Calculated properties

| formula | space group | theory | remark | formation energy [eV/atom] |
|---|---|---|---|---|
| YScAl₂N₄ | R3m | r2SCAN meta-GGA | - | -1.60 |
| HgMg₃SeTe₃ | Amm2 | r2SCAN meta-GGA | - | -0.92 |
| Hg₃ZnTe₄ | Amm2 | rSCAN | doubtful: it includes the strain energy of another functional's geometry | -0.30 |
| Sr₆Cu₂AuBi₃ | Immm | rev-vdW-DF2 | - | -0.62 |